Simulation summary

compound & system & theory & d(Rh–O) for the bond broken by the reaction [angstrom] & bond order (Mayer) of the Rh–O bond broken on going from reactants to products & d(H–N) for the bond broken by the reaction [angstrom] & bond order (Mayer) of the H–N bond broken on going from reactants to products & Rh-N internuclear distance for the bond formed in going from reactants to products [angstrom] & Rh-N Mayer bond order (bond formed by the reaction) \\
\hline
reactant complex of the gas-phase protolysis Rh(hfac)(CO)2 + (CH3)2NNH2 → Rh(CH3N(CH3)NH)(CO)2 + Hhfac & singlet; Hhfac: hexafluoroacetylacetone (enol), hfac: hexafluoroacetylacetonate & ωB97X-D3(BJ) & 2.09 & 0.40 & 1.02 & 0.98 & 2.18 & 0.35 \\